Calculated properties

formula  symmetry  case  method  result
ScGaGeTe  P21/m  2 + 2 superlattice  DFT-r2SCAN  theoretical density 5.244 g/cm³; average nearest-neighbor distance 2.628 Å; lattice parameter a 8.692 Å; b-axis lattice constant 4.075 Å; lattice parameter c 11.26 Å; lattice angle β of the conventional cell 91.31 degrees
RhIr4  I4/m, tetragonal  -  WC  density of states N(E) averaged over approximately EF ± 0.4 eV 1.039 states/eV per atom